Simulation summary

A (10-1)-oriented surface of CaCo3(P2O7)2 in P2_1/c (terminated by a half layer of O, with Co, O (out of PO), O, P (out of PO), a half layer of O and O beneath) was studied in r2SCAN+U, where its energy of occupied surface states above the valence band maximum equals 0.24 eV, its lowest empty surface level below the bottom of the conduction band equals 0.13 eV and its mean tensile surface stress (τ11 + τ22)/2 equals 0.5 N/m.

A (001)-oriented surface of perovskite TbRhO3 (terminated by 2 O, with O beneath) was studied in DFT-r2SCAN (remark: 4f levels left out), where its energy of occupied surface states above the valence band maximum equals 0.24 eV, its lowest empty surface level below the bottom of the conduction band equals 0.37 eV and its mean tensile surface stress (τ11 + τ22)/2 equals 1.0 N/m.

Within DFT-r2SCAN, a (100)-oriented surface of cubic ZrV2O7 in Pa-3 (O-terminated, with V beneath) is found to have an energy of occupied surface states above the valence band maximum of 0.44 eV and a mean tensile surface stress (τ11 + τ22)/2 of 0.4 N/m.

A (001)-oriented surface of SrGe2B2O8 in Pnma (SrO3-terminated, with 2 B beneath) was studied in DFT-r2SCAN, where its energy of occupied surface states above the valence band maximum equals 0.59 eV and its mean tensile surface stress (τ11 + τ22)/2 equals -0.5 N/m.

A (011)-oriented surface of Hf2ZrN4 in Cmcm (N-terminated, with N, Hf, N, Zr and Hf beneath) was studied in DFT-r2SCAN, where its energy of occupied surface states above the valence band maximum equals 0.16 eV and its mean tensile surface stress (τ11 + τ22)/2 equals 0.2 N/m.

A (010)-oriented surface of BaSn2S5 in Pccn (terminated by a half layer of BaS, with S beneath) was studied in r2SCAN+rVV10, where its energy of occupied surface states above the valence band maximum equals 0.30 eV, its lowest empty surface level below the bottom of the conduction band equals 0.26 eV and its mean tensile surface stress (τ11 + τ22)/2 equals 0.7 N/m.

A (010)-oriented surface of petedunnite (CaZnSi2O6) in C2/c (terminated by a half layer of O, with Ca beneath) was studied in DFT-r2SCAN, where its energy of occupied surface states above the valence band maximum equals 0.30 eV, its lowest empty surface level below the bottom of the conduction band equals 0.31 eV and its mean tensile surface stress (τ11 + τ22)/2 equals 1.4 N/m.

Within DFT-r2SCAN, a (311)-oriented surface of Ba2BiScO6 in Fm-3m (terminated by a half layer of Bi, with BaO3 beneath) is found to have an energy of occupied surface states above the valence band maximum of 0.97 eV and a mean tensile surface stress (τ11 + τ22)/2 of 0.1 N/m.